Calculated properties

| formula | case | method | remark | result |
|---|---|---|---|---|
| amorphous In-Ga mixed oxide with a molar In-to-Ga ratio of 3:1 | O atom (bonded to 3 In and 1 Ga; 3.54 Å from the defect) at interstitial H (charge +1; as a hydroxyl; nearest metals In at 2.4 Å, In at 2.6 Å, In at 2.6 Å, In at 2.8 Å and In at 2.9 Å) | HSE06 on r2SCAN geometries | such values missed their lab check; a learned potential made the glass | ¹⁷O quadrupole coupling C_Q (eQV_zz/h) -1.12 MHz |
| amorphous Ga-Zn mixed oxide with a molar Ga-to-Zn ratio of 1:5 | O atom (neighbours Ga at 1.85 Å (which has 3 O), Zn at 2.00 Å (4 O), Zn at 2.02 Å (4 O), Zn at 2.30 Å (4 O); 2.56 Å from the defect) at an O vacancy holding one H (charge +1; as H on metal; the missing O was bonded to 1 Ga and 3 Zn; nearest metals Ga at 1.7 Å, Zn at 2.0 Å, Zn at 2.3 Å, Zn at 2.4 Å and Zn at 3.4 Å) | LAK on r2SCAN geometries | such values missed their lab check; a learned potential made the glass | ¹⁷O quadrupole coupling C_Q (eQV_zz/h) -2.96 MHz; η (EFG) 0.59 |
| amorphous In-Ga-Zn-O (In:Ga:Zn = 1:1:2) | O atom (bonded to 1 In, 1 Ga and 1 Zn; 3.37 Å from the defect) at an O vacancy (charge +2; the missing O was bonded to 1 Ga and 2 Zn; nearest metals Zn at 2.4 Å, Zn at 2.5 Å, Ga at 3.0 Å, Zn at 3.1 Å and Ga at 3.3 Å) | LAK on r2SCAN geometries | such values missed their lab check; a learned potential made the glass | ¹⁷O quadrupole coupling C_Q (eQV_zz/h) 4.44 MHz |
| amorphous In-Ga mixed oxide with a molar In-to-Ga ratio of 1:2 | O atom (bonded to 3 Ga; to 4 Ga without the defect; 1.59 Å from the defect) at an O vacancy (charge 0; the missing O was bonded to 1 In and 2 Ga; nearest metals Ga at 1.7 Å, In at 1.8 Å, Ga at 2.4 Å, Ga at 3.4 Å and Ga at 3.4 Å) | DFT-r2SCAN | such values missed their lab check; a learned potential made the glass; it may ionize in a larger cell | ¹⁷O quadrupole coupling C_Q (eQV_zz/h) 5.57 MHz; η (EFG) 0.15 |
| non-crystalline In₂O₃ | O atom (bonded to 4 In at 2.12 to 2.40 Å), quenched, defect-free, sample ID 7 | DFT-r2SCAN | such values missed their lab check; a learned potential made the glass | ¹⁷O quadrupole coupling C_Q (eQV_zz/h) 3.41 MHz; η (EFG) 0.86 |
| amorphous Ga-Zn mixed oxide with a molar Ga-to-Zn ratio of 5:1 | O atom (bonded to 3 Ga; 3.89 Å from the defect) at an O vacancy (charge +2; the missing O was bonded to 3 Ga; nearest metals Ga at 1.5 Å, Ga at 2.0 Å, Ga at 2.8 Å, Ga at 3.0 Å and Ga at 3.4 Å) | LAK on r2SCAN geometries | such values missed their lab check; a learned potential made the glass | ¹⁷O quadrupole coupling C_Q (eQV_zz/h) 4.84 MHz |
| amorphous In-Ga-Zn-O (In:Ga:Zn = 2:1:3) | O atom (bonded to 2 In and 1 Zn; 3.97 Å from the defect) at an O vacancy holding one H (charge +1; as H on metal; the missing O was bonded to 1 In, 1 Ga and 1 Zn; nearest metals Zn at 1.9 Å, In at 2.2 Å, In at 3.0 Å, Zn at 3.1 Å and Zn at 3.1 Å) | LAK on r2SCAN geometries | such values missed their lab check; a learned potential made the glass; includes a lasting rearrangement of the glass | ¹⁷O quadrupole coupling C_Q (eQV_zz/h) 4.17 MHz |
| amorphous In-Ga mixed oxide with a molar In-to-Ga ratio of 1:1 | O atom (bonded to 2 In and 2 Ga at 1.94 to 2.21 Å) (the lower in coupling of 2 such), quenched, defect-free, sample ID 8 | DFT-r2SCAN | such values missed their lab check; a learned potential made the glass | ¹⁷O quadrupole coupling C_Q (eQV_zz/h) 2.60 MHz; η (EFG) 0.29 |
| amorphous In-Ga-Zn-O (In:Ga:Zn = 10:1:1) | O atom (bonded to 3 In; to 4 In without the defect; 3.85 Å from the defect) at an O vacancy with one H 2.3 Å away (charge -1; as H on metal; the missing O was bonded to 3 In; the metals nearest to the vacant site are In at 1.5 Å, In at 1.9 Å, In at 2.3 Å, In at 3.1 Å and In at 3.5 Å) | LAK on r2SCAN geometries | such values missed their lab check; a learned potential made the glass; it may ionize in a larger cell; metals trap two of the electrons, and in HSE06 such forms are almost never as stable as charge +1 | ¹⁷O quadrupole coupling C_Q (eQV_zz/h) 3.92 MHz |
| amorphous In-Ga-Zn-O (In:Ga:Zn = 3:1:1) | O atom (bonded to 2 In and 1 Ga; 2.94 Å from the defect) at an O vacancy holding one H (charge +1; as H on metal; the missing O was bonded to 3 In and 1 Zn; nearest metals In at 2.1 Å, In at 2.2 Å, Zn at 2.6 Å, In at 2.7 Å and Zn at 2.9 Å) | DFT-r2SCAN | such values missed their lab check; a learned potential made the glass; the sign means little, as η is near 1 | ¹⁷O quadrupole coupling C_Q (eQV_zz/h) -3.65 MHz; η (EFG) 0.92 |
| amorphous In-Ga-Zn-O (In:Ga:Zn = 3:1:2) | O atom (of a hydroxyl; neighbours Zn at 2.09 Å (which has 5 O), In at 2.21 Å (6 O), In at 2.39 Å (6 O); H at 0.972 Å; 0.97 Å from the defect) at interstitial H (charge -1; as a hydroxyl; nearest metals In at 2.5 Å, In at 2.6 Å, Zn at 2.6 Å, Zn at 2.7 Å and Zn at 2.7 Å) | DFT-r2SCAN | such values missed their lab check; a learned potential made the glass; metals trap two of the electrons, and in HSE06 such forms are almost never as stable as charge +1; includes a lasting rearrangement of the glass | ¹⁷O quadrupole coupling C_Q (eQV_zz/h) -5.56 MHz; η (EFG) 0.80 |
| amorphous In-Ga mixed oxide with a molar In-to-Ga ratio of 1:5 | O atom (bonded to 3 Ga at 1.82 to 1.92 Å) (the lower in coupling of 2 such), quenched, defect-free, sample ID 8 | HSE06 on r2SCAN geometries | such values missed their lab check; a learned potential made the glass | ¹⁷O quadrupole coupling C_Q (eQV_zz/h) 5.08 MHz |
| amorphous In-Ga-Zn-O (In:Ga:Zn = 5:1:6) | O atom (bonded to 1 In and 2 Zn; 3.54 Å from the defect) at interstitial H (charge +1; as a hydroxyl; nearest metals In at 2.6 Å, In at 2.6 Å, Zn at 2.7 Å, Zn at 2.7 Å and In at 3.0 Å) | DFT-r2SCAN | such values missed their lab check; a learned potential made the glass | ¹⁷O quadrupole coupling C_Q (eQV_zz/h) 3.86 MHz; η (EFG) 0.51 |
| amorphous Ga-Zn oxide (Ga:Zn = 1:1) | O atom (bonded to 1 Ga and 2 Zn; 3.31 Å from the defect) at an O vacancy (charge 0; the missing O was bonded to 4 Zn; nearest metals Zn at 1.8 Å, Zn at 1.8 Å, Zn at 1.9 Å, Zn at 3.0 Å and Ga at 3.3 Å) | LAK on r2SCAN geometries | such values missed their lab check; a learned potential made the glass; the sign means little, as η is near 1 | ¹⁷O quadrupole coupling C_Q (eQV_zz/h) -3.37 MHz |
| amorphous In-Zn mixed oxide with a molar In-to-Zn ratio of 1:2 | O atom (bonded to 1 In and 2 Zn; 3.73 Å from the defect) at interstitial H (charge -1; as a hydroxyl; nearest metals Zn at 2.3 Å, In at 2.4 Å, Zn at 2.5 Å, Zn at 2.6 Å and In at 3.1 Å) | LAK on r2SCAN geometries | such values missed their lab check; a learned potential made the glass; it may ionize in a larger cell; metals trap two of the electrons, and in HSE06 such forms are almost never as stable as charge +1; includes a lasting rearrangement of the glass | ¹⁷O quadrupole coupling C_Q (eQV_zz/h) 4.33 MHz |
| amorphous Ga-Zn mixed oxide with a molar Ga-to-Zn ratio of 1:2 | O atom (bonded to 1 Ga and 3 Zn; 3.42 Å from the defect) at interstitial H (charge +1; as a hydroxyl; nearest metals Zn at 2.3 Å, Zn at 2.5 Å, Ga at 2.6 Å, Zn at 2.8 Å and Zn at 2.9 Å) | HSE06 on r2SCAN geometries | such values missed their lab check; a learned potential made the glass | ¹⁷O quadrupole coupling C_Q (eQV_zz/h) -2.97 MHz |